* slab model of the orthorhombic Pca21 ZrO2 (101) surface (free-standing, 8 cation layers), polar axis c, with 1 × (3 O replaced by 2 N) on each face per 37 Å² cell, faces named by its polarization as cut: PBEsol on r2SCAN+rVV10 geometries (remark: not checked against measurements; the film left that phase as it relaxed, and what it became depends on the search) area-normalized excess energy ΔE/2A (average of both faces, relative to the crystal and free NH3 and H2O at 0 K) 3.348 J/m2, energy with respect to the bulk monoclinic (P21/c) phase and isolated NH3 and H2O molecules at 0 K 1020.8 meV per cation, substitution energy relative to the bare film per 3 O replaced with 2 N, with NH3 as reactant and H2O as product (negative if favourable) 3.620 eV, vacuum-level shift on going from the negatively to the positively polarised face -0.04 eV
* a free-standing (001) film of 8 cation layers cut from polar orthorhombic (Pca21) HfO2, polar axis c, with 2 × (O replaced by 2 F) on each face per 26 Å² cell, faces named by its polarization as cut: HSE06 on r2SCAN+rVV10 geometries (remark: not checked against measurements; the film left that phase as it relaxed, and what it became depends on the search) area-normalized excess energy ΔE/2A (average of both faces, relative to the crystal and free HF and H2O at 0 K) -1.574 J/m2, energy with respect to the bulk monoclinic (P21/c) phase and isolated HF and H2O molecules at 0 K -249.3 meV per cation, vacuum-level shift on going from the negatively to the positively polarised face 0.00 eV
* unsupported 6-cation-layer Hf0.5Zr0.5O2 (110) slab cleaved from the tetragonal P42/nmc phase, indexed on a 3.6 × 3.6 × 5.2 Å cell, Hf and Zr in alternate planes, with 1 × (3 O replaced by 2 N) on each face per 26 Å² cell: HSE06 on r2SCAN+rVV10 geometries (remark: not checked against measurements; the film left that phase as it relaxed, and what it became depends on the search) area-normalized excess energy ΔE/2A (average of both faces, relative to the crystal and free NH3 and H2O at 0 K) 4.100 J/m2, energy with respect to the bulk monoclinic (P21/c) phase and isolated NH3 and H2O molecules at 0 K 1243.3 meV per cation, substitution energy relative to the bare film per 3 O replaced with 2 N, with NH3 as reactant and H2O as product (negative if favourable) 3.747 eV, size of the vacuum-level shift from one face to the other 0.05 eV